* alpha-quartz SiO2 (P3221), C-Al pair (C_Si–Al_Si), overall spin moment 1 μB when the defect charge is 0, 0 μB when it is -1: r2SCAN (remark: one vibration describes it poorly; from an extrapolated curve; such values missed their lab check) Huang Rhys factor (charge 0, from the geometry of charge -1) 27
* bare GaAs(110), etch step SOCl2(g) → Cl (on 1 Ga) + SOCl (on 1 As) (SOCl2 breaking its S-Cl bond), 1.35 nm² cell: RPBE//r2SCAN+rVV10 (remark: not checked against measurements) adsorption energy before reaction (negative if bound) 0.18 eV, reaction energy (from the separated reactants to the product) -0.63 eV
* hexagonal BN, C-Be pair (C_N–Be_B), at the measured lattice, charge 0, spin 1, about C2v symmetry, nucleus: B with 3 N at 1.42 to 1.47 Å, 4.02 Å from the atom with the most spin, mean of 2 alike: HSE06 (remark: the ground state is unsure) quadrupole coupling eQVzz/h of ¹¹B 3.67 MHz, field-gradient asymmetry η 0.11, net spin on the atom (in its Voronoi cell) 0.008 electrons, net s spin on the atom (in its PAW sphere) 0.002 electrons, net p spin on the atom (in its PAW sphere) 0.006 electrons
* hydrogen-passivated Ge(100)-2×1 surface with one hydrogen atom on each dimer atom, etch step (*Ge)2(*GeH)Ge(OCH3) + HCl(g) → (*Ge)2GeCl(OCH3) + *GeH2 (HCl breaking the Ge-Ge dimer bond), lateral cell size: 1.28 nm²: r2SCAN+rVV10 zero-point correction to the transition-state energy (relative to the separated reactants) -0.05 eV, zero-point correction to the reaction energy (from the separated reactants to the product) 0.06 eV
* bare, unpassivated (1-102) surface of the α polymorph of Al2O3, C atom (in C3H9Si; bonded to 3 H and Si; one of 3 alike) of reacted SiMe3Cl (split into C3H9Si (on O) and Cl (on Al)), adsorbed at an areal density of 0.82/nm²: r2SCAN+rVV10 (remark: other products may be lower) shortest bond length C-H 1.09 Å, longest bond length C-H 1.10 Å, bond length C-Si 1.87 Å, height above the adsorbate-free surface's top heavy atom 2.5 Å
* RP-structured Ca4Zr3O10, (001)-oriented film under -2% biaxial strain, space group P21/c: DD-PBE0 on r2SCAN+rVV10 geometries (remark: not checked against measurements; the Ruddlesden-Popper cell can't hold tilts that may lower it) theoretical band gap 6.30 eV
* amorphous In-Ga-Zn-O (In:Ga:Zn = 4:1:1), O atom (neighbours Zn at 1.90 Å (which has 4 O), Zn at 1.94 Å (4 O), In at 2.07 Å (5 O)), quenched sample no. 6, free of defects, convolved with a 1 eV broadening function, energies calibrated on the observed peak of ZnO: LAK with a full core hole on r2SCAN geometries (remark: such values missed their lab check; a learned potential made the glass) onset of the O K-edge absorption (where the cross-section reaches 0.25 Mb) 531.25 eV, centroid of the O K-edge absorption (over 528 to 548 eV) 538.48 eV, peak energy of the O K-edge absorption (1st of 3 peaks) 534.2 eV, peak energy of the O K-edge absorption (2nd of 3 peaks) 537.3 eV, peak energy of the O K-edge absorption (3rd of 3 peaks) 544.8 eV
* reaction Zr(CH3O)(MeCp)2* → Zr(CH3O)(MeCp)* + (MeCp)* on Al-terminated D023-ZrAl3(110): r2SCAN+rVV10//rev-vdW-DF2 (remark: this method puts whole depositions too far uphill) reaction energy (each species adsorbed separately) -0.30 eV
* Ag (Fm-3m), in shear on (110) along [001], other stresses relaxed: r2SCAN strain energy (at 1.4% shear strain) 0.4 meV/atom, strain energy (at 3.5% shear strain) 2.8 meV/atom, strain energy (at 7% shear strain) 11.3 meV/atom, strain energy (at 10.5% shear strain) 25.3 meV/atom, strain energy (at 14% shear strain) 43.8 meV/atom
* InAl3As4 (P-43m), Pt on In's site, an ordered alloy: r2SCAN with HSE06 band edges (remark: spin-orbit coupling matters here, and is left out; less sure for a partly filled d or f shell; a charge may not be stable) transition level above valence band (+2/+1) 0.10 eV, transition level below conduction band (+2/+1) 2.05 eV, transition level above valence band (-2/-3) 2.08 eV, transition level below conduction band (-2/-3) 0.07 eV
* Re (P63/mmc), C at a vacancy trap site, C coordination: 5 Re, incl. E_f(vacancy), C source: CH4, H2 released: RPBE on rescaled r2SCAN geometries (remark: not checked against measurements) solution energy (without zero-point energy) 4.17 eV, solution energy (with zero-point energy from r2SCAN) 3.64 eV
* bare TiN(111), ending in Ti, recoil ejection of Ti from the surface, outermost Ti atom with 3 Ti-N bonds to the surface, recoil along the outward surface normal, 0.93 nm² cell, 0 K: PBEsol on r2SCAN geometries (remark: not checked against measurements; the free atom's calculated spin isn't the real one's) frozen-atom removal energy (to take neutral Ti far away with every atom frozen) 8.07 eV